Crystal  Space group  Functional  Result
BiV2O6  P-1  r2SCAN+U  shear modulus 62.6 GPa; Young's modulus 161 GPa; Poisson ratio 0.29; density 6.02 g/cm³; hydrostatic bulk modulus 123 GPa; universal anisotropy index 0.69
RbAgH2Cl4  I222  r2SCAN+rVV10  energy above hull 32 meV/atom; cohesive energy 2.79 eV/atom; density 3.07 g/cm³
LaIrAl4  Cmcm  r2SCAN meta-GGA  electrons per atom (filled shells, Al 3p) 2.0; band centre from the Fermi level (filled shells, Al 3p) -3.21 eV
Tl3FeCl5  I422  r2SCAN+U+rVV10  electron mass (in the ab plane) 18 m_e; electron mass (along c) 13 m_e